DFT results

| Formula | Space group | Method | Remark | E_form [eV atom⁻¹] |
|---|---|---|---|---|
| Ni2Cu7 | Immm | r²SCAN+rVV10 | doubtful: it includes the strain energy of another functional's geometry | 0.02 |